Simulation summary

We ran DFT (r2SCAN) on manganese substituted for silicon at the coherent interface between C54-phase TiSi2(001) and oxygen-terminated alpha-quartz SiO2(0001) (ground-state site, one solute per 0.59 nm², 1:1 surface-cell ratio, relative rotation 0.1°, SiO2 under -2.9% and -3.4% strain, lattice constants a < b < c) (remark: an idealized interface, with no sites tried inside the SiO2) and found that its shortest Mn–O interatomic distance involving the solute is 1.83 Å, its shortest Mn–Si interatomic distance involving the solute is 2.36 Å, its Mn solute charge from Bader analysis is 0.76 e, its Hirshfeld-partitioned magnetic moment of solute Mn is 3.30 Bohr magnetons and its Voronoi atomic volume of segregated Mn is 13.2 Å³.